Simulation summary

cubic Co3 V1 (Pm-3m), W substitutional on Co (W_Co), 1/24 substitution by PBEsol => density of states N(E) averaged over approximately EF ± 0.4 eV 1.015 states/eV per atom
Ag4CuZn5 (P4/mmm) by PET-MAD-S 1.6 (machine-learned potential) (remark: without LO-TO splitting) => top zone-centre optical mode 183 1/cm
Y2NBi (P4/nmm), (100) surface, 11.3 Å film by mBEEF => density of states N(E) averaged over approximately EF ± 0.2 eV 0.103 states/eV per atom
hexagonal Au3 Ga2 Pd3 (P-62m) by PBEsol => softest optical mode frequency at q = 0 (negative if unstable) 46.62 1/cm
monoclinic Ag1 Al15 Ni2 Ti3 (Cm) by rev-vdW-DF2 (remark: doubtful: it includes the strain energy of another functional's geometry) => ΔE_mix vs. R3m TiNiAl5 and R3m TiAgAl5 9.482 meV atom⁻¹
monoclinic B1 Ni3 Zn2 (C2/m) by MS-B86bl => density of states N(E) averaged over approximately EF ± 0.4 eV 0.404 states/eV per atom
Au7AgIn2Sb2 (C2/m), Bi substituting for Sb, 1 in 4 by PET-OMat-S (machine-learned potential) => substitution energy 0.11 eV
TaCo2Al (Fm-3m), Bi substituting for Ta, 1 in 8 by r2SCAN+rVV10 => substitution energy 3.38 eV